At the r²SCAN level, bcc metallic silver (under an applied pressure of 5 GPa) shows an average DOS within approximately ±0.2 eV of the Fermi level of 0.266 states/eV per atom and a mean carrier speed at the Fermi energy of 14.47 10⁵ m/s.